{"formula": "CoRh2Zn", "sg": "No. 123", "xc": "DFT (r2SCAN)", "logarithmic volume derivative of the magnetic moment": 0.24, "K [GPa]": 206}
{"formula": "MnNi2Pd", "sg": "No. 123", "xc": "DFT (r2SCAN)", "logarithmic volume derivative of the magnetic moment": 0.38, "K [GPa]": 178}
{"formula": "Zr4Co3Zn", "sg": "No. 25", "xc": "DFT (r2SCAN)", "logarithmic volume derivative of the magnetic moment": 2.81, "K [GPa]": 123}
{"formula": "lithium hexachloroiridate(IV)", "sg": "No. 148", "xc": "r2SCAN+rVV10", "logarithmic volume derivative of the magnetic moment": 0.18, "K [GPa]": 18.5}
{"formula": "VMo3Ga2C2", "sg": "No. 156", "xc": "DFT (r2SCAN)", "logarithmic volume derivative of the magnetic moment": 3.96, "K [GPa]": 194}
{"formula": "CaMnIrP2", "sg": "No. 119", "xc": "DFT (r2SCAN)", "logarithmic volume derivative of the magnetic moment": 0.69, "K [GPa]": 110}
{"formula": "Ca2Ir3O8", "sg": "No. 166", "xc": "DFT (r2SCAN)", "logarithmic volume derivative of the magnetic moment": 0.38, "K [GPa]": 130}
{"formula": "Ba12SrCa3", "sg": "No. 123", "xc": "DFT (r2SCAN)", "logarithmic volume derivative of the magnetic moment": 0.32, "K [GPa]": 9.9}
{"formula": "La2CoCu", "sg": "No. 11", "xc": "DFT (r2SCAN)", "logarithmic volume derivative of the magnetic moment": 2.86, "K [GPa]": 42.0}
{"formula": "MnPt6Sb", "sg": "No. 123", "xc": "DFT (r2SCAN)", "logarithmic volume derivative of the magnetic moment": 0.39, "K [GPa]": 218}
{"formula": "Hf2TaFe3", "sg": "No. 123", "xc": "DFT (r2SCAN)", "logarithmic volume derivative of the magnetic moment": 2.31, "K [GPa]": 175}
{"formula": "ScZnGa", "sg": "No. 44", "xc": "DFT (r2SCAN)", "logarithmic volume derivative of the magnetic moment": -3.15, "K [GPa]": 85.8}
{"formula": "Ba6Au2Ga", "sg": "No. 69", "xc": "r2SCAN+rVV10", "logarithmic volume derivative of the magnetic moment": 5.22, "K [GPa]": 18.7}
{"formula": "Ce2O2S", "sg": "No. 164", "xc": "DFT (r2SCAN)", "logarithmic volume derivative of the magnetic moment": 0.13, "K [GPa]": 100}
{"formula": "Ni8Cu", "sg": "No. 139", "xc": "DFT (r2SCAN)", "logarithmic volume derivative of the magnetic moment": 0.55, "K [GPa]": 215}
{"formula": "MnRuRhZn", "sg": "F-43m", "xc": "DFT (r2SCAN)", "logarithmic volume derivative of the magnetic moment": 1.19, "K [GPa]": 198}
{"formula": "Sr2MnRh4As3", "sg": "No. 115", "xc": "DFT (r2SCAN)", "logarithmic volume derivative of the magnetic moment": 0.42, "K [GPa]": 119}
{"formula": "D019 Fe3Ge", "sg": "No. 194", "xc": "DFT (r2SCAN)", "logarithmic volume derivative of the magnetic moment": 0.87, "K [GPa]": 136}
{"formula": "Zr6NiZn2", "sg": "No. 189", "xc": "DFT (r2SCAN)", "logarithmic volume derivative of the magnetic moment": 3.24, "K [GPa]": 104}
{"formula": "VTe5", "sg": "No. 63", "xc": "r2SCAN+rVV10", "logarithmic volume derivative of the magnetic moment": 0.76, "K [GPa]": 21.8}
{"formula": "Mn3Co", "sg": "P4/mmm", "xc": "DFT (r2SCAN)", "logarithmic volume derivative of the magnetic moment": 0.75, "K [GPa]": 104}
{"formula": "Mn2NiPt6", "sg": "No. 69", "xc": "DFT (r2SCAN)", "logarithmic volume derivative of the magnetic moment": 0.66, "K [GPa]": 216}
{"formula": "Ti4MnFe", "sg": "No. 123", "xc": "DFT (r2SCAN)", "logarithmic volume derivative of the magnetic moment": 2.99, "K [GPa]": 128}
{"formula": "V2Fe3Zn2", "sg": "No. 65", "xc": "DFT (r2SCAN)", "logarithmic volume derivative of the magnetic moment": 1.76, "K [GPa]": 116}
{"formula": "TiCoPdCu", "sg": "No. 99", "xc": "DFT (r2SCAN)", "logarithmic volume derivative of the magnetic moment": 2.01, "K [GPa]": 166}
{"formula": "MoFe3", "sg": "No. 225", "xc": "DFT (r2SCAN)", "logarithmic volume derivative of the magnetic moment": 1.09, "K [GPa]": 199}
{"formula": "MnPd4", "sg": "No. 87", "xc": "DFT (r2SCAN)", "logarithmic volume derivative of the magnetic moment": 0.27, "K [GPa]": 165}
{"formula": "Ti3RuPd2", "sg": "No. 123", "xc": "DFT (r2SCAN)", "logarithmic volume derivative of the magnetic moment": 1.84, "K [GPa]": 175}
{"formula": "AgVTe4", "sg": "C2/m", "xc": "r2SCAN+rVV10", "logarithmic volume derivative of the magnetic moment": 0.32, "K [GPa]": 34.7}
{"formula": "CuFeP2O7", "sg": "No. 1", "xc": "r2SCAN+U", "logarithmic volume derivative of the magnetic moment": 0.04, "K [GPa]": 98.7}
{"formula": "Zr5MnSb3", "sg": "No. 189", "xc": "DFT (r2SCAN)", "logarithmic volume derivative of the magnetic moment": 0.98, "K [GPa]": 114}
{"formula": "CsYbCoS3", "sg": "Cmcm", "xc": "r2SCAN+rVV10", "logarithmic volume derivative of the magnetic moment": 0.13, "K [GPa]": 31.9}